Calculated properties

MS1 predicts that TaV3Fe4P4 (space group Pm) has a calculated E_g of 0.00 eV.

GGA-PBEsol predicts that a Pd-on-Si substitution (9-fold site) in orthorhombic pentaniobium trisilicide (space group Fmmm, no. 69) (1 in 12) (remark: doubtful) has a ΔE_sub of 1.99 eV.

SCAN+rVV10 predicts that the (100) facet of tetragonal UAsTe (space group P4/nmm, no. 129) (4.1 Å film) (remark: doubtful: it includes the strain energy of another functional's geometry) has a specific surface energy of 0.90 J/m².

HSE06 predicts that a neutral N vacancy (next to 5 Ti and 1 Zr) in HfZr3Ti4N4 (space group Pm) (24-atom cell) has a D(E) averaged from about 0.4 eV below to about 0.4 eV above E_F of 0.403 states/eV per atom.

WC gives the (101) facet of tetragonal AuGaSe₂ (space group I-42m, no. 121) (15.4 Å film) a CBM depth below vacuum of 4.48 eV.

r²SCAN gives the (11-20) facet of rhombohedral AuCu₂Sn₃ (space group R-3, no. 148) (3.6 Å film) a D(E) averaged from about 0.2 eV below to about 0.2 eV above E_F of 0.602 states/eV per atom.

HSE06 predicts that monoclinic Sc₄SbTeS₂ (space group P2/m, no. 10) has a D(E) averaged from about 0.4 eV below to about 0.4 eV above E_F of 0.353 states/eV per atom, a shear modulus (VRH average) of 55.32 GPa, a Young's modulus E in the Hill approximation of 136.7 GPa, a highest zone-center phonon frequency of the computed cell of 339.9 cm-1, a Poisson's ratio (Hill) of 0.236 and a polycrystalline longitudinal sound velocity of 5.726 km s⁻¹.

HSEsol predicts that Br substituting for S (site 1 of 2) in a sheet of ZrTiSnS6 (1 in 24) has a CBM depth below vacuum of 5.70 eV.